- Ba₂V₂Se₅ (space group P-1, #2): r²SCAN formation energy from the elements -1.5 eV/atom
- Cu₃FeRh₄O₉ (space group R3m, #160): r²SCAN+U formation energy from the elements -1.0 eV/atom
- Ba2Fe2O5 (space group Ama2): HSE formation energy from the elements -2.3 eV/atom
- GaVO₃ (space group P-1, #2): r²SCAN+U formation energy from the elements -2.4 eV/atom